Calculated properties

Compound  Symmetry  System  Method  Remark  Result
interstitial hydrogen in amorphous gallium zinc oxide (Ga:Zn = 1:1)  -  realization no. 1 of the 162-atom cell  DD-PBE0 + transition-state theory with r²SCAN prefactors  a learned potential made the glass; the activation energy is too high, to judge by measurements  log10 D_eff [cm²/s] (T = 100 °C, E_F = CBM, trapping at q = -1) -31.5; log10 D_eff [cm²/s] (T = 200 °C, E_F = CBM, trapping at q = -1) -24.9; log10 D_eff [cm²/s] (T = 300 °C, E_F = CBM, trapping at q = -1) -20.6; log10 D_eff [cm²/s] (T = 400 °C, E_F = CBM, trapping at q = -1) -17.5
the aqueous equilibrium [Ti(OH)4(H2O)2] + C6H6O ⇌ [Ti(C6H5O)(OH)3(H2O)] + 2 H2O  -  ligand, in any protonation state: phenolate  ωB97M-V/C-PCM//B3LYP-D4 with no outer waters  not checked against measurements, and ωB97M-V/SMD's mean absolute error on binding constants is 8.1 log units  log K at 25 °C 1.5
SiH₃Br* on the Si-terminated hexagonal MoSi₂(10-11) surface  -  -  detailed balance with unit sticking on rev-vdW-DF2  this method missed its lab check on binding energies  log10 of the thermal desorption rate constant k_des in s⁻¹ at 200 °C 11.6; log10 of the thermal desorption rate constant k_des in s⁻¹ at 300 °C 12.1; log10 of the thermal desorption rate constant k_des in s⁻¹ at 400 °C 12.5
Zr5CSb3  P63/mcm  r2SCAN structure  r²SCAN with spin–orbit coupling + Boltzmann transport with a constant mean free path  the same calculation in r2SCAN missed its lab check  apparent carrier density 1/(e·abs(⟨R_H⟩)) at 295 K 0.746 ×10²² cm⁻³; Hall mobility at 295 K divided by the mean free path in nm 2.97 cm² V⁻¹ s⁻¹
InGaZnO₄ in a low-density amorphous state at 5.24 g/cm³  -  O atom (bonded to 2 In and 1 Ga; 3.87 Å from the defect) at an O vacancy (charge +2; the missing O was bonded to 1 In and 2 Ga; nearest metals Ga at 1.9 Å, Ga at 2.0 Å, In at 2.6 Å, In at 3.0 Å and Zn at 3.5 Å)  HSE06 on r²SCAN geometries  such values missed their lab check; a learned potential made the glass  oxygen-17 quadrupolar coupling C_Q 4.29 MHz
interfacial Ge at coincident Mo(001)/TiN(001)  -  interfacial solute density of one atom per 0.79 nm², 8:9 surface cells in coincidence at 45°, TiN side strained by -0.7% and -0.7%  DFT (PBEsol)  the same calculation in r2SCAN missed its lab check; an idealized interface, with no sites tried inside the TiN  change in Griffith work of interfacial separation per solute atom (Rice-Wang, negative if embrittling), solute on the TiN fracture surface 2.48 eV
Zn(acac)2 adsorbed on α-cristobalite SiO2(101) with 4.9 single silanols per nm²  -  molecular adsorption, coverage 0.61 nm⁻²  ωB97M-V//r²SCAN+rVV10  the same calculation in r2SCAN+rVV10 missed its lab check  adsorption energy E_ads (negative = exothermic) -1.31 eV
a shorted capacitor of polar (Pca21) Hf0.5Zr0.5O2 (001) between V-ended VN(111) electrodes  -  8 cation planes thick, ordered alloy, rock-salt VN strained to fit the film, abrupt single-domain model, polarization counted from cubic fluorite  LDA on r²SCAN+rVV10 geometries  not checked against measurements  E_z in the film (+z along the out-of-plane polarization) 1.8 MV/cm
the gas-phase ligand exchange ScCp3 + Al(CH3)3 → Sc(CH3)Cp2 + Al(CH3)2Cp  -  -  ωB97M-V//ωB97X-D3(BJ)  -  κ_Eck at 100 °C for the highest-lying TS 1; κ_Eck at 200 °C for the highest-lying TS 1; κ_Eck at 300 °C for the highest-lying TS 1; κ_Eck at 400 °C for the highest-lying TS 1
Zr_Cl substitutional defect in freestanding single-layer β-ZrNCl  -  -  dielectric-dependent range-separated hybrid r²SCAN  a shallow level, mostly set by the cell's size; depends on the cell's size; such values missed their lab check  (+/0) defect level above the top of the valence band 3.07 eV; (+/0) defect level below the bottom of the conduction band 0.81 eV; Fermi-level position of the +1/0 charge-state transition, with the vacuum level as zero -4.90 eV
CuAu-ordered GaAlAs₂  -  In_Ga center, ordered phase of the alloy  HSE06 hybrid DFT  -  only stable charge state q 0.00 e
zincite (zinc oxide)  -  Sn_Zn–V_O, charge +2, atom: Zn with 3 O at 1.90 to 1.92 Å, 2.2 Å from the defect  r2SCAN meta-GGA  -  ground-state q_Bader(Zn) 1.17 e; Bader charge difference Δq of Zn (defective minus pristine crystal) -0.10 e
Σ5 (210)[001] symmetric tilt GB in CsCl-type NiAl with Cl on Ni sites  -  solute coverage 2.73 atoms/nm²  PBEsol + Landauer transport  the same calculation in r2SCAN missed its lab check on pure metals' clean boundaries; the solute changed the boundary's structure; may not be converged  solute contribution to the specific grain boundary resistance 0.406 fΩ m²; Sharvin-corrected specific resistance 1.19 fΩ m²; mean electron reflectivity 54.9 %; ballistic Landauer conductance per unit area 0.4613 ×10¹⁵ S/m²
Lu₅Tl₃ intermetallic  P6₃/mcm, hexagonal  after r2SCAN structural relaxation  r²SCAN + Boltzmann transport with a constant relaxation time  this method missed its lab check on Hall coefficients for a constant mean free path; the mean Hall coefficient's sign depends on the scattering that is assumed  weak-field ordinary Hall coefficient at 295 K with the magnetic field along the a axis -7.63 ×10⁻¹⁰ m³/C; ordinary part of the weak-field Hall coefficient at 295 K for H//c (R_H < 0 if electron-like) 0.999 ×10⁻¹⁰ m³/C; orientationally averaged weak-field ordinary Hall coefficient at 295 K -4.75 ×10⁻¹⁰ m³/C
Cu (copper)  Fm-3m, cubic  Cᵢ center  RPBE  not checked against measurements  relative formation energy of C (most stable site = 0) 0.00 eV
reaction Ru(dmbd)(CO)3* → Ru(CO)3* + dmbd* on Ru(0001) precovered with 1.3 dmbd per nm²  -  1.59 nm² cell, dmbd: 2,3-dimethylbutadiene  RPBE//rev-vdW-DF2  a lower path may have been missed; only an estimate, as no saddle converged  E_a,app (from the gas-phase reactant) -0.02 eV